First-principles data

compound & space group & method & volume per atom [Å3/atom] \\
\hline
Li12U3WN12 & Im-3m & DFT (r2SCAN) & 11 \\
Au5Si3 & Pnc2 & DFT-PBEsol & 18 \\
LiCuAl4 & I4/mmm & DFT (r2SCAN) & 15 \\
Ag2ZnSnS4 & Pc & DFT (r2SCAN) & 23 \\
LaSbSiO$_{6}$ & P$\bar{3}$1c & DFT (r2SCAN) & 13 \\
Ba2Ir3Si5 & Ibam & DFT (r2SCAN) & 19 \\
Be$_{6}$ScC$_{4}$ & R$\bar{3}$m & DFT (r2SCAN) & 8 \\
Ti3Nb2B2 & Cmmm & DFT (r2SCAN) & 14 \\